At the PBEsol with a finer k-mesh on r²SCAN+rVV10 geometries level, a short-circuited CoAl(001)/Al0.67Sc0.33N(0001)/CoAl(001) capacitor with a wurtzite film and Al-terminated electrodes (8 cation planes thick, ordered alloy with zigzag chains of the rarer cation, CsCl-type CoAl strained to fit the film, abrupt single-domain model) (remark: the same calculation in HSE06 missed its lab check; sensitive to spin) shows an electron barrier height for polarization directed away from the interface of 0.43 eV, an electron Schottky barrier height with polarization pointing toward the interface of 1.24 eV, a p-type SBH (polarization away from the interface) of 2.46 eV and a hole barrier Φh at the interface with positive bound polarization charge of 1.66 eV.